Q: What does PET-MAD-S 1.6+D3(BJ) (machine-learned potential) give for Ge2HfLi2Sr in P-62m, #189 (remark: without LO-TO splitting)?
A: The top zone-centre optical mode is 423 cm⁻¹.

Task: estimate the revPBE result for SrVO2Se in P4/mmm (on the lattice of SrNbO2Se) (remark: doubtful).
Answer: net magnetization 0.20 μ_B/atom